Computed values

compound  system  theory  remark  log10 of the uptake rate on Mo(110) over that on chlorinated Si3N4 at 250 °C  log10 of the uptake rate on Mo(110) over that on chlorinated Si3N4 at 400 °C  log10 of the uptake rate on Mo(110) over that on chlorinated Si3N4 at 550 °C
bare Mo(110) versus β-Si3N4(0001) with 6.0 Cl and 6.0 NH per nm²  initial uptake of MoCl5 with no inhibitor, p_precursor = 10 Pa  transition-state theory on r2SCAN+rVV10 (no better than guessing on published processes)  this method missed its lab check on sticking probabilities; first steps on ideal surfaces, not a film's selectivity; this approach missed its lab check on selectivity; uptake on Mo(110) may be too high  19.8  16.4  15.1